Simulation summary

formula  symmetry  case  theory  remark  pair interaction energy E_int (negative values indicate attraction) [eV]
Ni2Co16P9  Cm  dopants close together  PET-OMat-S (machine-learned potential)  doubtful  -0.174
Al8ZrB18  R-3m  two solute atoms far from each other  HSE12+SOC  doubtful: it includes the strain energy of another functional's geometry  -0.072
Mg2Zr4In9Pb  Cm  close pair  PET-OMAD-S (machine-learned potential)  -  -0.013
ordered Sr1.5Ca7.5BiTe8  C2/m  pair arrangement: intermediate  PET-OMat-S (machine-learned potential)  -  0.314
Bi6S11I  C2/m  dopants close together  PBEsol+D3(BJ)  doubtful: it includes the strain energy of another functional's geometry  -0.838
Ga9TeSe5S3  P31m  dopants close together  r2SCAN+D3(BJ)  -  0.091
Pt6Te7I  R3m  two solute atoms far from each other  HSE06 hybrid DFT  doubtful: it includes the strain energy of another functional's geometry  -0.220
Hg7ZnAsTe7  Cm  far pair  HSE06 hybrid DFT  doubtful: it includes the strain energy of another functional's geometry  -0.042
Li2Ni13Au5  C2/m  middle pair  HSE06 hybrid DFT  doubtful: it includes the strain energy of another functional's geometry  3.035
Tl5HgNb2S8  I-4m2  far pair  HSE06 hybrid DFT  doubtful: it includes the strain energy of another functional's geometry  -0.724
Zn3Mn3Ba3Se8S  P1  pair arrangement: intermediate  r2SCAN+rVV10  not the ground state; doubtful: it includes the strain energy of another functional's geometry  0.012
AlTi8S9  Cc  pair arrangement: intermediate  PET-OMat-S (machine-learned potential)  doubtful: the cell, or its vacuum, may be too small for this result  0.029
In8AlAs9  Cm  dopants close together  r2SCAN+D4  -  -0.002
BaSr5TiO8  P1  close pair  DFT (PBEsol)  -  -0.105
In11CdSc2Y2  I4mm  pair arrangement: intermediate  DFT (PBEsol)  doubtful: the reference from which the result counts may be unsound  -0.146
NiGa7Sb8  Fmm2  dopants close together  PET-OMat-S+D3(BJ) (machine-learned potential)  -  0.013